[hybrid DFT (HSE06)] ferroelectric orthorhombic HfO2, Ta_Hf-Sc_Hf, charge +1, spin 1/2, about C1 symmetry, nucleus: O with 3 Hf at 2.04 to 2.15 Å, 2.75 Å from the atom with the most spin (remark: the electron may be partly the host's own): isotropic ¹⁷O hyperfine constant A_iso = -5.08 MHz, anisotropic ¹⁷O hyperfine coupling constant b (A∥ = a + 2b) = -4.64 MHz, oxygen-17 quadrupole coupling constant (QCC) = 2.34 MHz, asymmetry parameter of the electric-field-gradient (EFG) tensor = 0.68, Voronoi spin population of the atom = 0.024 electrons, PAW-sphere s spin population of the atom = 0.001 electrons
[r²SCAN on HSE06 geometries] α-Al2O3 (R-3c), Pd on Al's site, charge 0, spin 1/2, about C1 symmetry, nucleus: O with 3 Al at 1.87 to 2.02 Å and 1 Pd at 2.01 Å, 2.01 Å from the atom with the most spin, mean of 3 alike (remark: in a test radical the isotropic part was over 25% off the all-electron value): isotropic ¹⁷O hyperfine constant A_iso = -18.5 MHz, anisotropic ¹⁷O hyperfine coupling constant b (A∥ = a + 2b) = -4.30 MHz